First-principles data

amorphous Si3N4 with 4.3 NH2 and 4.3 NH per nm², reaction RuO4 → RuO4* (in which the surface's Si-N bond parts) at a full inhibitor layer of acetylacetone (enol) (bound by Hacac + NH2* → C5H7O2* + NH3; 3.4 per nm²), less one molecule per cell,, 1.16 nm² cell, gas at 10 Pa by transition-state theory on optB88-vdW//r²SCAN+rVV10 (remark: not checked against measurements; from a constrained structure, not a true saddle; its edge-sharing tetrahedra may be unusually reactive; one patch of a glass that a learned potential made; other bonds change too; the slab has a lower form; with estimated vibrations) -> log10 of the surface reaction rate constant relative to the adsorbed state, k in s⁻¹, T = 250 °C -29.5
bare W(110), reaction MoO2Cl2 → MoO2Cl2* (between the inhibitors) at a full inhibitor layer of butylphosphonic acid (bound by BuPO3H2 → PC4H10O3* + ½ H2; 5.4 per nm²), less one molecule per cell,, 1.48 nm² cell, gas at 10 Pa by transition-state theory on optB88-vdW//r²SCAN+rVV10 (remark: not checked against measurements; from a constrained structure, not a true saddle; the adsorbed precursor is ionized, so this holds only at about one per cell; the inhibitors move aside, over an unknown barrier; the reference layer relaxed to a lower form; the top may be a constrained point on the way into the layer; with estimated vibrations) -> log10 of the surface reaction rate constant relative to the adsorbed state, k in s⁻¹, T = 400 °C 6.5
amorphous Al2O3 with 7.2 OH per nm², reaction Mo(MeCp)(CO)2(NO) → Mo(MeCp)(CO)(NO)* + CO (Mo(MeCp)(CO)2(NO) = dicarbonyl(methylcyclopentadienyl)(nitrosyl)molybdenum) at a full inhibitor layer of bis(dimethylamino)dimethylsilane (bound by SiMe2(NMe2)2 + H* → SiC4H12N* + C2H7N; 1.8 per nm²), 1.11 nm² cell, gas at 10 Pa by transition-state theory on rev-vdW-DF2//r²SCAN+rVV10 (remark: not checked against measurements; an unconfirmed saddle; one patch of a glass that a learned potential made; the slab has a lower form; with estimated vibrations) -> log10 of the surface reaction rate constant relative to the adsorbed state, k in s⁻¹, T = 250 °C -9.4
TiN (100), bare, reaction HfCl4 → HfCl3* + Cl* at a full inhibitor layer of butylphosphonic acid (bound by BuPO3H2 → PC4H10O3* + ½ H2; 5.6 per nm²), 1.78 nm² cell, gas at 10 Pa by transition-state theory on optB88-vdW//r²SCAN+rVV10 (remark: not checked against measurements; from a constrained structure, not a true saddle; its electronic state is in doubt; with estimated vibrations) -> log10 of the surface reaction rate constant relative to the adsorbed state, k in s⁻¹, T = 250 °C -64.0
amorphous HfO2 with 6.7 OH per nm², reaction APTES → Si(OEt)2(C3H8N)* + OEt* (with further changes of bonds; APTES = (3-aminopropyl)triethoxysilane), 1.19 nm² cell, gas at 10 Pa by transition-state theory on ωB97M-V//r²SCAN+rVV10 (remark: r2SCAN+rVV10 missed its lab check on sticking probabilities; a lower path may exist; one patch of a glass that a learned potential made) -> log10 of the surface reaction rate constant relative to the adsorbed state, k in s⁻¹, T = 250 °C 2.9
amorphous SiO2 with 4.1 OH/nm², reaction Ru(acac)2(CO)2 → Ru(acac)2(CO)* + CO (Ru(acac)2(CO)2 = bis(acetylacetonato)dicarbonylruthenium) at a full inhibitor layer of bis(dimethylamino)dimethylsilane (bound by SiMe2(NMe2)2 + H* → SiC4H12N* + C2H7N; 2.1 per nm²), 1.45 nm² cell, gas at 10 Pa by transition-state theory on rev-vdW-DF2//r²SCAN+rVV10 (remark: not checked against measurements; one patch of a glass that a learned potential made; the slab has a lower form; with estimated vibrations) -> log10 of the surface reaction rate constant relative to the adsorbed state, k in s⁻¹, T = 250 °C -12.6
Cu(111) (clean surface), reaction HfCp(NMe2)3 → Hf(C5H5)(NMe2)2* + NMe2* (HfCp(NMe2)3 = (cyclopentadienyl)tris(dimethylamido)hafnium) at a full inhibitor layer of acetylacetone (enol) (bound by Hacac → C5H7O2* + ½ H2; 2.7 per nm²), less one molecule per cell,, 1.48 nm² cell, gas at 10 Pa by transition-state theory on rev-vdW-DF2//r²SCAN+rVV10 (remark: not checked against measurements; an unconfirmed saddle; the inhibitors move aside, over an unknown barrier; with estimated vibrations) -> log10 of the surface reaction rate constant relative to the adsorbed state, k in s⁻¹, T = 250 °C -3.9
hydroxylated m-ZrO2(-111), bridging OH coverage 4.5 nm⁻², reaction C3H9Si* + H2 → C3H10Si + H* at a full inhibitor layer of (dimethylamino)trimethylsilane (bound by SiMe3(NMe2) + H* → SiC3H9* + C2H7N; 3.0 per nm²), 1.33 nm² cell, gas at 10 Pa by transition-state theory on ωB97M-V//r²SCAN+rVV10 (remark: r2SCAN+rVV10 missed its lab check on layers' densities and losses; with estimated vibrations) -> log10 of the surface reaction rate constant relative to the adsorbed state, k in s⁻¹, T = 250 °C -12.0